First-principles data

1. Si2CGe in Pmn21, (100) surface, 4.9 Å film: DFT-PBEsol N(E) within ~0.2 eV of EF 0.395 states/eV per atom
2. RuCo in P2/m, (001) surface, 12.7 Å film: DFT-PBE N(E) within ~0.2 eV of EF 1.472 states/eV per atom, spin polarization ratio near the Fermi energy -7.84 %, maximum spin magnetic moment on a single atom 1.529 Bohr magnetons
3. fcc Ca: DFT-PBE N(E) within ~0.2 eV of EF 1.309 states/eV per atom, Fermi velocity averaged over the Fermi surface 3.905 10⁵ m/s
4. Sn₂Mg₂As₃ in #160: DFT-r2SCAN N(E) within ~0.2 eV of EF 0.254 states/eV per atom
5. orthorhombic PtSi in Pnma, (010) surface, 7.2 Å film: DFT (LDA) N(E) within ~0.2 eV of EF 0.369 states/eV per atom
6. Cu₃Ni₂ in #12: DFT-PBEsol N(E) within ~0.2 eV of EF 0.784 states/eV per atom, spin polarization ratio near the Fermi energy -19.84 %, maximum spin magnetic moment on a single atom 0.127 Bohr magnetons
7. Au₄Cr(110) surface in #87, t_film = 13.9 Å: DFT-PBE N(E) within ~0.2 eV of EF 0.469 states/eV per atom, spin polarization ratio near the Fermi energy 33.43 %, maximum spin magnetic moment on a single atom 3.411 Bohr magnetons
8. anti-CdI2-type Ti₂O(101̄0) surface, t_film = 15.3 Å: DFT-PBEsol N(E) within ~0.2 eV of EF 0.921 states/eV per atom
9. 6R-TaS₂, nanosheet, layer count 3: PBE+D3(BJ) N(E) within ~0.2 eV of EF 0.536 states/eV per atom
10. alpha-TiCl₃ in #148: rev-vdW-DF2 N(E) within ~0.2 eV of EF 0.679 states/eV per atom, spin polarization ratio near the Fermi energy 99.87 %, maximum spin magnetic moment on a single atom 0.834 Bohr magnetons
11. GaInNSb in #160: DFT (LDA) N(E) within ~0.2 eV of EF 0.217 states/eV per atom
12. TiSi(101̄0) surface in #194, t_film = 11.8 Å: DFT-PBEsol N(E) within ~0.2 eV of EF 0.588 states/eV per atom